Relaxed structures from a DFT study of these cases:
- an O vacancy with added F near the interface of SiO2 on the polar faces of Al0.25Ga0.75N
- an O vacancy near the interface of SiO2 on the polar faces of Al0.25Ga0.75N

They can include metastable forms and reference structures, such as a clean host or a free molecule. Learned potentials proposed many of the starting structures, and made any amorphous part.

A periodic cell (Al20FGa59H6N75O72Si33, charge -1), relaxed in HSE06:
266
Lattice="11.4786 0 0 -0.4415 11.4701 0 0.8757 -0.6175 24.9292" pbc="T T T"
N 2.265 8.844 0.427
N 8.458 7.19 0.491
N 4.587 11.06 0.57
N 9.362 4.162 0.66
N 6.205 4.894 0.723
N 3.262 5.718 0.691
N 0.123 6.447 0.677
N 5.392 7.932 0.667
N 0.995 3.395 0.828
N 10.716 9.565 0.822
N 7.742 10.323 0.825
N 1.835 0.411 0.854
N 10.332 1.142 0.913
N 7.181 1.907 0.852
N 4.092 2.698 0.938
Ga 7.99 5.41 1.238
Ga 1.885 7.031 1.241
Ga 10.259 7.715 1.219
Ga 4.058 9.297 1.199
Ga 6.752 0.088 1.337
Ga 3.703 0.849 1.292
Ga 11.115 4.7 1.316
Ga 7.179 8.517 1.3
Al 1.011 10.063 1.267
Al 0.552 1.659 1.445
Ga 8.968 2.399 1.388
Ga 2.747 3.978 1.407
Al 4.982 6.174 1.356
Al 9.447 10.859 1.411
Ga 5.866 3.173 1.486
N 7.985 5.448 3.216
N 1.928 7.011 3.218
N 10.228 7.719 3.185
N 7.109 8.486 3.235
N 4.06 9.226 3.188
N 1.054 9.982 3.173
N 6.723 0.093 3.279
N 3.679 0.857 3.257
N 0.579 1.649 3.301
N 8.921 2.411 3.324
N 2.761 4 3.334
N 11.121 4.692 3.255
N 4.96 6.218 3.25
N 9.394 10.798 3.278
N 5.858 3.209 3.392
Ga 0.121 6.481 3.849
Al 5.371 7.987 3.845
Ga 10.731 9.502 3.834
Ga 1.903 0.329 3.854
Ga 10.272 1.128 3.899
Ga 4.071 2.655 3.931
Ga 0.984 3.444 3.927
Ga 9.344 4.213 3.905
Al 6.269 4.977 3.906
Al 3.215 5.75 3.888
Ga 8.464 7.22 3.866
Al 2.336 8.756 3.853
Ga 7.609 10.278 3.89
Ga 4.52 11.02 3.896
Ga 7.158 1.878 3.95
N 5.354 8.02 5.746
N 1.88 0.34 5.787
N 10.253 1.119 5.824
N 9.386 4.217 5.845
N 6.267 4.97 5.795
N 3.18 5.753 5.782
N 0.137 6.449 5.807
N 8.461 7.238 5.805
N 2.35 8.733 5.76
N 10.709 9.51 5.768
N 7.558 10.309 5.835
N 4.532 11.005 5.849
N 7.131 1.843 5.88
N 4.054 2.646 5.864
N 0.943 3.451 5.85
Al 6.696 0.087 6.447
Ga 0.555 1.624 6.429
Ga 8.921 2.403 6.434
Ga 2.729 3.963 6.448
Al 11.129 4.701 6.431
Al 1.878 6.985 6.4
Ga 10.245 7.732 6.414
Al 4.077 9.247 6.427
Ga 1.001 10.019 6.414
Ga 9.368 10.784 6.408
Ga 3.635 0.837 6.469
Ga 5.831 3.189 6.478
Ga 8.02 5.462 6.497
Ga 4.95 6.243 6.489
Ga 7.115 8.5 6.455
N 6.676 0.111 8.333
N 11.12 4.669 8.31
N 1.877 6.96 8.283
N 10.208 7.737 8.335
N 4.116 9.219 8.322
N 0.991 10.074 8.339
N 9.354 10.78 8.333
N 3.598 0.872 8.419
N 0.563 1.586 8.355
N 8.903 2.397 8.355
N 5.794 3.225 8.43
N 2.76 3.92 8.38
N 7.968 5.432 8.444
N 7.074 8.468 8.403
N 4.996 6.229 8.47
Ga 10.242 1.11 8.911
Al 4.05 2.667 8.948
Ga 0.079 6.475 8.909
Ga 7.563 10.275 8.93
Al 1.839 0.335 9.005
Ga 7.128 1.9 8.988
Ga 0.976 3.392 8.998
Ga 9.358 4.179 8.998
Ga 3.204 5.7 9.045
Ga 2.304 8.773 8.961
Ga 10.713 9.508 9.002
Ga 4.491 11.006 8.999
Al 6.256 4.95 9.137
Ga 8.454 7.234 9.07
Al 5.363 7.993 9.115
N 4.043 2.676 10.802
N 11.589 6.504 10.821
N 2.332 8.682 10.833
N 7.547 10.305 10.846
N 1.824 0.441 10.863
N 10.209 1.129 10.852
N 7.194 1.904 10.936
N 0.928 3.348 10.928
N 9.381 4.101 10.934
N 10.618 9.512 10.898
N 3.143 5.709 11.037
N 8.452 7.21 11.003
N 4.448 10.985 11.001
N 6.262 4.925 11.101
N 5.344 8.036 11.062
Ga 3.588 0.889 11.25
Al 1.83 7.002 11.215
Ga 9.331 10.782 11.264
Al 8.936 2.364 11.411
Ga 6.675 0.112 11.512
Al 0.498 1.577 11.458
Ga 11.169 4.718 11.475
Ga 5.768 3.085 11.592
Ga 2.691 3.871 11.647
Ga 7.165 8.538 11.63
Al 3.907 9.212 11.642
Ga 8.104 5.417 11.68
Ga 10.252 7.764 11.657
Ga 4.921 6.236 11.804
Ga 0.898 10.017 12.14
O 11.637 1.245 13.139
O 5.319 2.195 13.145
H 2.723 3.717 13.173
O 11.405 5.173 13.215
H 10.392 7.787 13.186
O 7.008 0.016 13.268
F 9.224 2.092 13.265
O 3.301 9 13.269
O 8.72 5.256 13.39
O 7.549 8.982 13.379
O 4.992 6.218 13.652
O 9.078 11.109 13.878
Si 10.359 1.022 14.028
Si 7.499 10.442 14.026
Si 10.128 5.264 14.17
Si 5.378 2.395 14.73
Si 3.258 9.168 14.866
O 6.502 3.56 14.975
O 10.255 3.964 15.143
Si 4.377 6.34 15.134
O 4.229 10.43 15.086
O 3.873 2.757 15.214
O 10.192 6.521 15.22
O 3.13 5.28 15.261
O 10.688 1.494 15.513
O 3.794 7.795 15.483
O 6.9 10.445 15.535
O 5.859 1.171 15.67
O 1.284 3.274 15.662
Si 2.816 3.799 15.829
O 1.892 9.421 15.754
Si 5.435 11.054 15.929
Si 11.205 2.994 15.982
O 7.968 5.49 16.094
Si 7.315 4 16.285
O 5.407 6.185 16.406
Si 9.107 6.629 16.393
O 8.72 8.21 16.588
O 10.965 9.652 16.702
O 8.377 2.895 16.8
Si 1.039 9.361 17.125
O 3.085 3.844 17.404
Si 9.529 9.36 17.406
O 6.26 4.068 17.523
O 5.103 10.661 17.452
O 10.838 3.088 17.567
O 8.635 10.691 17.697
Si 5.824 5.59 17.857
O 9.677 6.199 17.851
O 1.119 7.943 17.961
Si 9.314 2.915 18.13
O 1.54 10.53 18.168
O 7.118 6.208 18.665
Si 3.238 4.629 18.779
O 4.548 5.586 18.836
O 9.173 1.537 18.939
O 9.925 8.866 18.901
Si 5.526 -0.387 18.998
Si 8.602 0.036 19.04
O 1.956 5.581 18.992
Si 8.65 5.733 19.016
O 8.843 4.121 19.115
O 4.59 0.927 19.182
O 7.032 0.07 19.312
Si 1.5 7.095 19.304
Si 1.774 -0.378 19.682
O 3.423 3.437 19.834
O 2.149 1.181 19.885
O 4.599 9.773 19.851
O 2.748 7.852 19.994
Si 3.616 1.864 20.087
O 11.287 10.843 20.117
Si 10.063 9.809 20.212
O 8.766 10.744 20.339
O 9.1 6.437 20.389
O 11.746 6.887 20.365
Si 3.376 9.15 20.719
O 2.243 10.299 20.753
Si 10.353 7.122 21.14
O 10.212 8.716 21.37
O 4.288 1.901 21.55
O 5.774 -0.234 22.098
O 3.661 8.706 22.264
Si 5.216 1.165 22.616
O 10.199 6.494 22.663
O 6.16 8.638 23.145
O 5.345 4.217 23.196
O 1.572 7.308 23.214
O 11.477 4.252 23.271
O 2.744 4.718 23.314
O 10.173 1.92 23.36
O 6.403 1.954 23.388
O 8.762 4.105 23.351
O 7.413 6.271 23.384
O 1.524 0.881 23.489
O 4.677 6.62 23.521
O 8.732 8.347 23.533
Si 2.686 8.393 23.541
Ga 5.995 10.37 23.524
O 8.177 -0.553 23.562
O 10.308 10.365 23.627
O 4.105 0.633 23.748
Ga 7.001 3.731 23.712
Ga 1.172 5.572 23.657
Si 8.963 6.769 23.686
O 1.966 9.865 23.653
Si 10.186 3.463 23.775
Si 4.192 5.088 23.82
Si 6.149 7.238 23.822
Ga 11.256 0.606 23.869
Si 2.682 -0.06 24.03
Si 8.836 9.867 23.991
H 1.897 2.754 24.735
H 11.54 9.046 24.733
H 8.015 1.259 24.759
H 5.071 2.124 24.857

A periodic cell (Al20FGa59H6N75O73Si33, charge -1), relaxed in r2SCAN:
267
Lattice="11.4786 0 0 -0.4415 11.4701 0 0.8757 -0.6175 24.9292" pbc="T T T"
N 2.308 8.838 0.443
N 8.527 7.208 0.507
N 4.633 11.071 0.579
N 9.425 4.168 0.707
N 0.17 6.449 0.735
N 5.425 7.952 0.708
N 7.235 1.929 0.838
N 3.29 5.751 0.814
N 10.774 9.582 0.85
N 7.793 10.345 0.837
N 1.898 0.42 0.86
N 10.39 1.144 0.937
N 4.161 2.721 0.926
N 1.062 3.402 0.873
N 6.287 5.018 1.076
Ga 10.308 7.727 1.242
Ga 4.107 9.313 1.215
Ga 6.8 0.115 1.333
Ga 3.772 0.881 1.283
Ga 8.059 5.437 1.289
Ga 1.921 7.043 1.301
Ga 7.227 8.526 1.315
Al 1.073 10.075 1.286
Ga 9.018 2.409 1.408
Ga 5.94 3.251 1.434
Ga 11.17 4.699 1.362
Al 9.495 10.868 1.437
Al 0.613 1.664 1.461
Ga 2.819 3.985 1.464
Al 5.026 6.219 1.46
N 10.297 7.748 3.227
N 4.116 9.255 3.23
N 1.12 10.002 3.205
N 6.793 0.105 3.292
N 3.741 0.877 3.271
N 0.645 1.657 3.327
N 11.199 4.7 3.309
N 8.112 5.482 3.305
N 1.971 7.039 3.291
N 7.174 8.503 3.27
N 9.461 10.81 3.313
N 8.994 2.419 3.357
N 5.924 3.196 3.402
N 2.83 4.012 3.395
N 4.981 6.284 3.362
Al 6.339 4.998 3.823
Ga 1.974 0.347 3.872
Ga 10.34 1.139 3.928
Ga 4.157 2.669 3.942
Ga 9.42 4.224 3.946
Al 3.266 5.775 3.937
Ga 0.172 6.499 3.888
Ga 8.54 7.248 3.914
Al 5.434 8.024 3.892
Al 2.398 8.781 3.893
Ga 10.802 9.521 3.865
Ga 7.674 10.293 3.911
Ga 4.588 11.047 3.904
Ga 7.219 1.894 3.957
Ga 1.055 3.446 3.958
N 1.959 0.355 5.824
N 6.344 4.988 5.782
N 3.238 5.771 5.841
N 5.435 8.057 5.803
N 2.421 8.756 5.826
N 10.795 9.529 5.819
N 10.34 1.124 5.869
N 7.213 1.851 5.905
N 4.132 2.662 5.892
N 1.012 3.455 5.893
N 9.467 4.221 5.896
N 0.199 6.465 5.87
N 8.543 7.272 5.871
N 7.641 10.328 5.877
N 4.616 11.027 5.883
Al 1.94 6.999 6.433
Ga 9.449 10.794 6.446
Al 6.782 0.105 6.479
Ga 3.72 0.857 6.475
Ga 0.636 1.634 6.472
Ga 8.998 2.408 6.456
Ga 5.921 3.212 6.464
Ga 2.8 3.969 6.457
Al 11.202 4.708 6.464
Ga 8.089 5.475 6.496
Ga 5.036 6.256 6.477
Ga 10.322 7.759 6.467
Ga 7.195 8.527 6.504
Al 4.159 9.277 6.457
Ga 1.074 10.05 6.456
N 1.945 6.973 8.339
N 6.778 0.116 8.382
N 3.691 0.895 8.437
N 0.67 1.585 8.421
N 8.996 2.391 8.38
N 5.886 3.238 8.435
N 2.828 3.926 8.398
N 11.204 4.678 8.352
N 10.299 7.782 8.419
N 4.196 9.245 8.373
N 1.085 10.108 8.428
N 9.458 10.776 8.389
N 8.054 5.453 8.465
N 5.081 6.255 8.493
N 7.153 8.492 8.473
Al 4.139 2.685 8.933
Ga 0.135 6.472 8.95
Ga 2.398 8.773 8.916
Al 1.979 0.379 9.05
Ga 10.329 1.111 8.97
Ga 7.224 1.92 9.014
Ga 1.052 3.399 9.039
Ga 9.432 4.175 9.014
Ga 3.298 5.693 9.023
Ga 7.677 10.293 8.999
Ga 4.579 11.053 9.027
Al 6.34 4.96 9.122
Ga 8.534 7.246 9.099
Al 5.439 8.014 9.144
Ga 10.798 9.547 9.076
N 4.106 2.732 10.773
N 10.32 1.121 10.877
N 9.452 4.105 10.93
N 0.173 6.492 10.879
N 2.379 8.693 10.852
N 7.711 10.293 10.92
N 2.013 0.394 11.004
N 7.271 1.917 10.973
N 1.011 3.311 10.988
N 3.223 5.725 11.017
N 8.556 7.243 11.045
N 4.549 11.025 11.019
N 6.335 4.933 11.09
N 5.358 8.078 11.145
N 10.847 9.579 11.081
Al 1.897 6.958 11.175
Ga 6.81 0.115 11.518
Ga 3.826 1.008 11.512
Ga 11.216 4.675 11.523
Ga 9.452 10.832 11.526
Al 0.569 1.541 11.56
Al 9.038 2.369 11.551
Ga 5.838 3.084 11.567
Ga 2.769 3.895 11.647
Ga 1.197 10.055 11.577
Ga 8.178 5.407 11.657
Ga 10.348 7.742 11.749
Ga 7.235 8.537 11.674
Al 3.961 9.336 11.652
Ga 4.994 6.212 11.794
O 5.073 1.946 13.019
O 2.676 9.736 13.107
O 11.727 0.943 13.174
O 9.317 2.113 13.244
H 2.823 3.779 13.166
O 6.959 -0.072 13.29
O 11.393 5.127 13.269
H 10.541 7.852 13.266
O 8.697 5.244 13.377
O 7.535 8.899 13.446
O 5.011 6 13.62
O 9.102 11.016 13.729
Si 10.306 1.06 13.947
Si 7.516 10.393 14.029
Si 10.084 5.213 14.192
Si 5.206 2.231 14.631
O 3.289 7.658 14.588
Si 3.007 9.239 14.668
O 6.388 3.365 14.758
Si 4.156 6.321 14.949
O 4.401 10.001 14.895
O 3.732 2.678 15.128
O 10.152 3.962 15.211
O 3.005 5.197 15.223
O 10.096 6.512 15.195
O 10.632 1.42 15.486
O 6.934 10.45 15.549
O 5.601 0.974 15.555
O 1.154 3.205 15.644
Si 2.688 3.715 15.796
O 1.878 9.479 15.801
Si 5.383 10.873 15.839
O 7.754 5.531 15.891
Si 11.072 2.917 15.994
Si 7.122 4.019 16.063
O 5.05 6.542 16.322
Si 8.937 6.617 16.304
O 8.606 8.215 16.513
O 10.899 9.587 16.622
O 8.136 2.946 16.726
O 5.912 4.217 17.129
Si 0.945 9.311 17.138
Si 9.452 9.336 17.34
O 4.906 10.497 17.325
O 2.955 3.745 17.366
O 10.637 3.009 17.56
O 8.594 10.689 17.619
Si 5.581 5.714 17.659
O 9.446 6.147 17.764
O 1.041 7.848 17.876
Si 9.079 2.911 18.06
O 1.42 10.444 18.213
O 6.907 6.222 18.485
Si 3.113 4.563 18.73
O 4.36 5.599 18.699
O 9.864 8.857 18.836
O 8.893 1.529 18.856
Si 8.41 5.717 18.948
Si 4.918 10.954 18.876
Si 8.458 -0.012 18.951
O 4.454 0.827 19.036
O 8.614 4.113 19.036
O 1.805 5.483 18.969
O 6.88 -0.103 19.16
Si 1.354 7.009 19.261
Si 1.666 -0.437 19.726
O 4.431 9.664 19.747
O 3.378 3.373 19.775
O 2.05 1.127 19.853
Si 3.537 1.784 19.997
O 2.571 7.784 19.982
Si 9.938 9.785 20.175
O 11.174 10.813 20.156
O 8.892 6.455 20.295
O 11.557 6.835 20.263
O 8.638 10.724 20.257
Si 3.258 9.061 20.703
O 2.148 10.241 20.789
Si 10.173 7.074 21.065
F 6.903 4.192 21.198
O 10.045 8.672 21.317
O 4.23 1.743 21.439
O 5.645 -0.459 22.053
O 3.621 8.573 22.215
Si 5.209 1.022 22.477
O 10.101 6.431 22.576
Ga 7.013 3.591 22.854
O 6.516 1.796 22.989
O 6.127 8.579 23.176
O 11.464 4.287 23.305
O 1.545 7.29 23.267
O 10.23 1.915 23.384
O 2.792 4.655 23.425
O 7.444 6.244 23.424
O 1.575 0.874 23.488
O 8.719 4.014 23.47
O 4.759 6.474 23.518
Si 2.693 8.362 23.549
Ga 6.009 10.321 23.514
O 7.744 10.88 23.529
O 5.382 3.949 23.634
O 8.759 8.338 23.565
O 2.038 9.864 23.649
O 10.341 10.368 23.605
O 4.162 0.653 23.735
Ga 1.221 5.538 23.716
Si 8.976 6.753 23.703
Si 10.189 3.458 23.82
Ga 11.31 0.6 23.889
Si 6.177 7.18 23.861
Si 2.745 -0.055 24.03
Si 4.253 4.989 23.959
Si 8.871 9.866 23.992
H 8.098 1.302 24.74
H 5.082 2.233 24.843
H 1.981 2.789 24.778
H 11.589 9.049 24.757

A periodic cell (Al20FGa59H6N75O73Si33, charge +3), relaxed in r2SCAN:
267
Lattice="11.4786 0 0 -0.4415 11.4701 0 0.8757 -0.6175 24.9292" pbc="T T T"
N 2.274 8.858 0.413
N 8.481 7.196 0.469
N 4.591 11.092 0.554
N 9.386 4.172 0.677
N 6.223 4.909 0.713
N 3.275 5.728 0.719
N 0.14 6.462 0.701
N 5.407 7.947 0.672
N 1.893 0.457 0.775
N 7.208 1.916 0.838
N 1.018 3.415 0.83
N 10.749 9.592 0.816
N 7.757 10.333 0.811
N 10.355 1.145 0.912
N 4.118 2.698 0.895
Ga 8.014 5.424 1.233
Ga 10.279 7.737 1.21
Ga 4.076 9.317 1.182
Al 1.047 10.104 1.247
Ga 6.771 0.096 1.32
Ga 3.73 0.864 1.309
Ga 11.138 4.715 1.327
Ga 1.899 7.049 1.253
Ga 7.203 8.525 1.289
Al 0.585 1.671 1.413
Ga 8.997 2.407 1.388
Ga 2.774 3.979 1.408
Al 5.004 6.188 1.361
Al 9.462 10.867 1.404
Ga 5.891 3.184 1.46
N 8.027 5.457 3.232
N 1.965 7.025 3.247
N 10.267 7.735 3.199
N 7.154 8.491 3.245
N 4.1 9.238 3.2
N 1.097 10.008 3.172
N 6.763 0.095 3.282
N 3.717 0.866 3.274
N 0.621 1.651 3.292
N 8.964 2.412 3.34
N 2.804 4 3.346
N 11.164 4.699 3.281
N 5.001 6.224 3.267
N 9.432 10.804 3.289
N 5.899 3.211 3.382
Ga 10.78 9.515 3.839
Ga 1.942 0.34 3.869
Ga 10.32 1.13 3.908
Ga 4.118 2.662 3.938
Ga 1.028 3.44 3.932
Ga 9.385 4.217 3.912
Al 6.311 4.98 3.909
Al 3.257 5.756 3.895
Ga 0.161 6.494 3.86
Ga 8.51 7.229 3.878
Al 5.416 7.994 3.851
Al 2.377 8.774 3.863
Ga 7.653 10.278 3.899
Ga 4.565 11.024 3.904
Ga 7.198 1.878 3.951
N 1.937 0.347 5.82
N 6.322 4.969 5.815
N 3.233 5.756 5.807
N 0.185 6.457 5.843
N 8.523 7.244 5.843
N 5.413 8.025 5.774
N 2.402 8.745 5.801
N 10.775 9.519 5.798
N 10.32 1.118 5.855
N 7.189 1.842 5.898
N 4.118 2.651 5.883
N 0.999 3.446 5.874
N 9.44 4.214 5.871
N 7.622 10.309 5.867
N 4.595 11.011 5.879
Al 11.183 4.703 6.446
Al 1.93 6.986 6.413
Ga 10.303 7.746 6.445
Al 4.141 9.256 6.446
Ga 1.058 10.035 6.445
Ga 9.429 10.786 6.435
Al 6.761 0.089 6.479
Ga 3.702 0.846 6.479
Ga 0.616 1.63 6.471
Ga 8.975 2.401 6.454
Ga 5.895 3.189 6.499
Ga 2.787 3.962 6.459
Ga 8.072 5.462 6.512
Ga 5.009 6.245 6.502
Ga 7.17 8.503 6.488
N 11.191 4.662 8.341
N 1.942 6.95 8.324
N 6.769 0.099 8.384
N 3.684 0.88 8.443
N 0.657 1.575 8.422
N 8.983 2.375 8.386
N 2.826 3.91 8.404
N 10.284 7.764 8.403
N 4.193 9.22 8.37
N 1.074 10.087 8.418
N 9.448 10.765 8.379
N 5.873 3.214 8.466
N 8.038 5.428 8.477
N 5.071 6.23 8.513
N 7.144 8.465 8.467
Ga 0.138 6.458 8.94
Ga 2.393 8.75 8.912
Al 1.969 0.36 9.047
Ga 10.325 1.095 8.988
Ga 7.214 1.896 9.047
Al 4.127 2.662 8.976
Ga 1.049 3.387 9.041
Ga 9.429 4.158 9.026
Ga 7.672 10.272 8.995
Ga 4.568 11.029 9.034
Ga 3.286 5.674 9.05
Ga 8.532 7.221 9.103
Ga 10.79 9.529 9.066
Al 6.324 4.934 9.167
Al 5.429 7.988 9.165
N 4.098 2.706 10.828
N 2.378 8.676 10.849
N 10.32 1.107 10.898
N 9.457 4.084 10.946
N 0.165 6.482 10.87
N 7.715 10.269 10.91
N 2.003 0.372 11.005
N 7.267 1.896 11.008
N 1.016 3.306 10.989
N 4.549 11 11.028
N 3.214 5.704 11.052
N 8.557 7.206 11.052
N 10.834 9.563 11.073
N 6.324 4.907 11.159
Al 1.89 6.947 11.202
N 5.36 8.044 11.177
Ga 6.803 0.083 11.529
Ga 3.813 0.968 11.535
Ga 11.221 4.667 11.532
Ga 1.188 10.03 11.543
Al 0.577 1.54 11.572
Al 9.032 2.352 11.601
Ga 5.824 3.047 11.648
Ga 9.446 10.818 11.562
Ga 2.761 3.881 11.702
Ga 8.167 5.385 11.709
Ga 10.343 7.726 11.742
Ga 7.232 8.517 11.676
Al 3.962 9.31 11.684
Ga 4.967 6.191 11.878
O 5.061 1.918 13.113
O 2.769 9.651 13.126
O 11.786 1.02 13.212
H 2.796 3.772 13.234
O 7.017 -0.116 13.291
O 9.358 2.143 13.291
O 11.422 5.117 13.274
H 10.538 7.837 13.264
O 8.745 5.122 13.412
O 7.667 8.881 13.413
O 4.878 5.977 13.723
O 9.182 11.04 13.693
Si 10.368 1.101 13.985
Si 7.619 10.372 14.007
Si 10.144 5.18 14.241
Si 5.261 2.123 14.735
Si 3.055 9.198 14.704
O 3.138 7.583 14.773
O 6.381 3.315 14.857
O 4.526 9.829 14.903
Si 4.106 6.316 15.102
O 10.086 6.529 15.169
O 10.319 3.994 15.319
O 3.802 2.55 15.357
O 10.681 1.433 15.538
O 7.077 10.392 15.529
O 5.653 0.821 15.606
O 3.101 5.093 15.608
O 1.938 9.651 15.78
Si 5.511 10.714 15.838
O 7.737 5.598 15.883
O 1.25 3.13 16.041
Si 2.787 3.576 16.017
Si 7.1 4.088 16.106
Si 11.104 2.887 16.16
Si 8.95 6.664 16.304
O 5.033 6.658 16.429
O 8.7 8.268 16.553
O 10.928 9.771 16.579
O 8.138 3.063 16.788
Si 0.978 9.537 17.096
O 5.882 4.325 17.163
Si 9.525 9.434 17.348
O 5.162 10.192 17.323
O 10.584 2.971 17.696
Si 5.592 5.815 17.727
O 8.643 10.766 17.657
O 3.159 3.587 17.757
O 9.46 6.14 17.752
O 1.043 8.089 17.862
Si 9.01 2.962 18.16
O 1.472 10.679 18.152
O 3.925 2.448 18.332
O 6.925 6.311 18.522
O 1.763 5.672 18.612
O 4.413 5.673 18.847
O 10 8.975 18.836
O 8.702 1.591 18.93
Si 5.146 10.511 18.892
Si 8.525 0.002 19.023
Si 3.062 4.834 18.977
Si 8.429 5.791 18.957
F 4.522 0.216 19.053
O 8.555 4.181 19.141
Si 1.275 7.139 19.157
O 6.986 -0.341 19.3
Si 1.85 -0.342 19.719
O 4.647 9.257 19.776
O 2.185 1.232 19.954
Si 3.404 2.278 20.001
O 2.51 7.72 20.014
O 2.93 3.83 20.222
O 11.521 6.815 20.164
Si 10.115 9.868 20.2
O 11.402 10.829 20.249
O 8.874 6.56 20.297
O 8.857 10.859 20.305
O 2.412 10.274 20.648
Si 3.328 8.945 20.683
Si 10.194 7.129 21.044
O 4.557 1.969 21.077
O 10.157 8.721 21.318
O 5.732 -0.247 22.023
O 3.628 8.536 22.218
Si 5.224 1.239 22.378
O 10.114 6.459 22.549
O 6.447 1.988 23.16
O 5.293 4.126 23.238
O 6.104 8.664 23.16
O 11.483 4.271 23.279
O 2.724 4.745 23.334
O 1.473 7.367 23.258
O 10.139 1.928 23.384
O 8.782 4.15 23.363
O 7.388 6.258 23.374
O 8.166 -0.55 23.531
O 1.485 0.908 23.453
O 4.027 0.872 23.481
O 4.711 6.572 23.515
O 8.709 8.334 23.518
Si 2.66 8.402 23.528
Ga 5.974 10.413 23.49
O 2.076 9.933 23.558
O 10.304 10.359 23.597
Ga 7.018 3.77 23.675
Ga 1.154 5.607 23.668
Si 8.952 6.748 23.65
Ga 11.235 0.603 23.849
Si 10.196 3.476 23.785
Si 6.148 7.252 23.822
Si 2.717 0.025 23.931
Si 4.177 5.075 23.854
Si 8.828 9.861 23.962
H 8.079 1.265 24.741
H 1.915 2.801 24.732
H 11.556 9.055 24.723
H 5.04 2.108 24.806
